| Crystal | Symmetry | System | Functional | Remark | Result |
|---|---|---|---|---|---|
| gas-phase DEA channel SnH₃(NiPr₂) + e⁻ → SnH₃⁻ + NiPr₂ | - | - | PBE0-D3(BJ)//ωB97X-D3(BJ) | not checked against measurements | minimum energy thermochemically required for the reaction at 0 K 0.53 eV |
| reaction Ru(Me-amd)* + O* → Ru(CH3NC(CH3)NCH2)* + OH* on Ru(0001) | - | Me-amd: N,N'-dimethylacetamidinate | RPBE//rev-vdW-DF2 | the barrier may be too low, as DFT didn't follow the whole path | energy barrier measured from the isolated adsorbed reactants 1.08 eV |
| gas-phase reaction MoF6 + SiH3NHSiH3 → Mo(N(SiH3)2)F5 + HF | - | second reactant: a molecular model of an imide bridge; surface modeled: silicon nitride | PW6B95-D3(BJ)//ωB97X-D3(BJ) | not checked against measurements | enthalpy change of the reaction at 298 K 15.8 kJ/mol |
| Cl/m-ZrO₂(-111), hydroxylated, 4.5 bridging OH nm⁻² | - | coverage 0.75 per nm² | r²SCAN+rVV10 | - | shortest adsorbate–surface Cl–Zr distance 2.61 angstrom; shortest O-H···Cl hydrogen bond length, from surface H to acceptor Cl 2.26 angstrom |
| solid CCl3F3Si (SMILES FC(F)(F)[Si](Cl)(Cl)Cl) | - | molecular crystal, space group C2/m, 2 formula units per primitive cell | PBE0-D4//rev-vdW-DF2 | the same calculation in rev-vdW-DF2 missed its lab check on differences between like compounds; melting and decomposition are ignored | vapour pressure at -125 °C expressed as log₁₀(p/Pa) -2.3; vapour pressure at -75 °C expressed as log₁₀(p/Pa) 1.9; vapour pressure at -25 °C expressed as log₁₀(p/Pa) 4.3; vapour pressure at 25 °C expressed as log₁₀(p/Pa) 5.9; sublimation point at 1 Torr 202 K |
| Ca-doped polar orthorhombic Hf₀.₅Zr₀.₅O₂ (Pca2₁) with Ca on 6.25% of cation sites and charge-compensating vacancies on 3.12% of O sites | - | (001) film at +2% biaxial strain, one quasi-random Hf15Zr15Ca2O62 cell | r²SCAN+rVV10 | - | average effective coordination number of Ca 5.9; average bond length lav of Ca 2.328 angstrom; average effective coordination number of Hf 6.5; average bond length lav of Hf 2.137 angstrom; average effective coordination number of Zr 6.3; average bond length lav of Zr 2.148 angstrom |
| β-Si3N4 | P63/m | Na on Si's site, charge -3, no free-carrier scattering, 1e20 defects/cm³, averaged over directions | HSE06 (partly with r²SCAN force constants) + T-matrix and Boltzmann transport | the same calculation in r2SCAN missed its lab check on dopants that give free carriers; the defect's scattering is probably a little low; this method makes the pure crystal's conductivity far too high | defect contribution to the thermal resistivity at 300 K 10 m K/kW |
| zinc-blende ZnSe | F-43m | interstitial Si (Siᵢ) | DD-RSH-CAM | - | closest silicon–zinc distance, charge state +2 2.68 angstrom; closest silicon–selenium distance, charge state +1 2.36 angstrom; closest silicon–selenium distance, charge state 0 2.18 angstrom; closest silicon–selenium distance, charge state -1 2.27 angstrom; closest silicon–zinc distance, charge state -2 2.28 angstrom |
| 2H-WS2 | P63/mmc | La on W's site, in the growth that favours it most, with chemical potentials relative to the elements of -5.71 eV for La and -1.92 eV for W | r²SCAN+rVV10 with HSE06 band edges | not checked against measurements | defect formation energy ΔHD,q (q = -3, EF = EV) 8.72 eV |
| HF-induced splitting of Si(NH₂)₃-N(CH₃)₂ (SiCN model cluster) at its Si–N bond under aqueous conditions | - | 3 further explicit waters, etchant at 1 mol/L, associative path | r²SCAN-D4/SMD//B3LYP-D4 | this method missed its lab check; the change with temperature is unreliable; ωB97M-V's Si-N barriers are far below those from measured etch rates | decadic logarithm of the Eyring–Polanyi rate per bond in s⁻¹ at 80 °C with etchant at 1 mol dm⁻³ 8.9 |
| first transition state in the aqueous cleavage of the B-O bond of B(OH)2-OSi(OH)3 (a cluster model of borosilicate glass) by F⁻ | - | 3 further explicit waters, etchant at 1 mol/L, associative path; at this point: B-F forms | ωB97M-V/SMD//B3LYP-D4 | - | WBI(B–O_leaving) 0.91; charge of the central B in Knizia's intrinsic atomic orbital scheme 0.93 e; intrinsic atomic orbital (IAO) charge of the departing oxygen -0.89 e; B-F WBO (bond being formed) 0.23 |
| free-standing θ-Al₂O₃(100) slab (C2/m) with 6 cation layers | - | indexed on a 11.8 × 2.9 × 5.6 Å cell, 2×1 cell, with 2 × (O replaced by NH) on each face per 33 Å² cell | r²SCAN on r²SCAN+rVV10 geometries | not checked against measurements | surface energy γ (mean of both faces, relative to the crystal and free NH3 and H2O at 0 K) 1.92 J m⁻²; energy relative to the bulk α (corundum, R-3c) phase and free NH3 and H2O at 0 K 379.3 meV per cation; energy of the crystal that it was cut from relative to the bulk α (corundum, R-3c) phase 54.6 meV per cation; reaction energy relative to the bare film per O replaced by NH, with NH₃ consumed and H₂O released (negative if favorable) 1.138 eV |
| clean tungsten (110) surface | - | W(CO)6 adsorbed, 1.13 nm² cell, gas at 10 Pa | transition-state theory on optB88-vdW//r²SCAN+rVV10 | not checked against measurements; the adsorbed molecule has a nearly broken bond | lg θeq for molecular adsorption at 250 °C, with no reactions considered 0.0 |
| Al₂Lu | Fd-3m | Lu self-interstitial (Luᵢ) | DFT (PBEsol) | not checked against measurements; its lowest form is Lu on Al's site plus Al interstitial | effective formation energy at 300 °C and exact stoichiometry 4.59 eV; E_bind for Lu on Al's site and Al interstitial (> 0 is attractive) 0.73 eV |
| Ga (single atom) / free-standing pristine 1L 1T-PtSe₂ | - | - | RPBE on r²SCAN+rVV10 geometries | the same calculation in r2SCAN+rVV10 missed its lab check; may not be converged | adsorption energy at the most stable site, relative to the isolated atom (positive = bound) 1.93 eV; penetration transition-state energy vs. free atom 0.47 eV |
| amorphous InGaZnO₄ | - | Ga atom (bonded to 4 O; 3.75 Å from the defect) at interstitial H (charge -1; as H on metal; nearest metals Zn at 1.6 Å, Ga at 1.9 Å, Zn at 2.7 Å, Zn at 3.0 Å and Zn at 3.6 Å) | HSE06 on r²SCAN geometries | such values missed their lab check; a learned potential made the glass; usually not the lowest form at this charge; the sign means little, as η is near 1 | C_Q(⁷¹Ga) -17.9 MHz |
| α-quartz silicon(IV) oxide | - | Fe replacing Si (Fe(Si)), charge -2, spin 2, about C2 symmetry, nucleus: Si with 4 O at 1.56 to 1.65 Å, 3.11 Å from the atom with the most spin, mean of 2 alike | r²SCAN on HSE06 geometries | the isotropic part lacks core polarization | isotropic HFCC of ²⁹Si -4.69 MHz; A_dip(²⁹Si) (A∥ = A_iso + 2A_dip) -0.53 MHz |
| antifluorite dirhodium phosphide | - | - | DFT (PBEsol) | not checked against measurements | EPC constant λ 0.178; transport electron-phonon coupling constant λtr 0.166; logarithmically averaged phonon energy ħω_log 20.0 meV |
| C solute at the bcc Mo Σ3 (110) twist boundary | - | interstitial, 4.75 solute atoms per nm² | PBEsol + Landauer transport | the same calculation in r2SCAN missed its lab check on pure metals' clean boundaries; may not be converged | RA_doped − RA_clean 0.114 fΩ m²; resistance-area product 0.855 fΩ m²; mean reflection coefficient for electrons 50.6 %; Landauer conductance per unit cross-sectional area 0.5919 ×10¹⁵ S/m² |
| amorphous phase of In-Ga-Zn-O with 1:2:1 cation stoichiometry | - | Ga atom (bonded to 4 O; 2.89 Å from the defect) at an O vacancy holding one H (charge -1; as H on metal; the missing O was bonded to 3 In and 1 Ga; nearest metals Ga at 2.3 Å, In at 2.3 Å, In at 2.4 Å, In at 2.5 Å and Zn at 3.1 Å) | DFT (r2SCAN) | not checked against measurements; a learned potential made the glass; it may ionize in a larger cell; metals trap two of the electrons, and in HSE06 such forms are almost never as stable as charge +1; includes a lasting rearrangement of the glass; without the cell's charged background, about 0.2 eV higher per unit of positive charge; with the core hole its sign may differ | initial-state gallium 1s core-electron binding energy minus its mean value in the film without defects -0.17 eV; change in the atom's initial-state Ga 1s binding energy on introducing the defect -0.08 eV |
| gas-phase reaction Co(MeCp)(C2H4)2 → Co(C2H4)2 + MeCp | - | - | ωB97M(2)//PBE0-D3(BJ) | not checked against measurements; far from the other functionals | BDE_298 409.8 kJ/mol |
| a rearranged form of hydroxylated hexagonal La2O3(0001), with OH, after adsorbing 5.0 HCl per nm² | - | 1.20 nm² cell | r²SCAN+rVV10 | a rebuilt layer, which a real surface needn't reach; from a provisional projection | mean pre-modification ICOHP of the unbroken back bonds to O for a lifted surface La atom that binds 3 added Cl -3.36 eV; mean ICOHP of unbroken La–O backbonds after surface modification (lifted surface La bound to 3 added Cl) -3.08 eV |
| a shorted capacitor of tetragonal (P4mm) PbTiO3 (001) between RuO2-ended SrRuO3(001) electrodes | - | 9 cation planes thick, ending in PbO, cubic perovskite SrRuO3 strained to fit the film, abrupt single-domain model | r²SCAN+rVV10 | not checked against measurements | lower principal value of the electrode's lattice-mismatch strain when fitted to the film (positive if stretched) -1.0 %; major principal strain imposed on the electrode to fit the film (positive in tension) -1.0 % |
| amorphous HfO₂ film surface with an areal OH density of 6.7/nm² | - | reaction Hf(NMe2)4 → HfC8H24N4(H)* (in which the surface's O-H bond parts, with what it took from the surface in brackets; Hf(NMe2)4 = tetrakis(dimethylamido)hafnium) at a full inhibitor layer of (diethylamino)trimethylsilane (bound by SiMe3(NEt2) + H* → SiC3H9* + C4H11N; 2.5 per nm²), 1.19 nm² cell, gas at 10 Pa | transition-state theory on optB88-vdW//r²SCAN+rVV10 | not checked against measurements; a product has no bond to the surface, and might desorb; one patch of a glass that a learned potential made; the product can fall back, so it assumes a further step that takes 1 s; with estimated vibrations | log10(net TOF / s⁻¹) at 150 °C, without competing reactions -10.2; log10(net TOF / s⁻¹) at 250 °C, without competing reactions -12.2; log10(net TOF / s⁻¹) at 350 °C, without competing reactions -13.6 |